{"compound": "CrGa3Hf2", "space_group": "No. 57", "method": "PBE", "maximum site-projected spin moment [Bohr magnetons]": 2.090}
{"compound": "Ag2GeNiO4", "space_group": "No. 7", "method": "r²SCAN", "maximum site-projected spin moment [Bohr magnetons]": 1.670}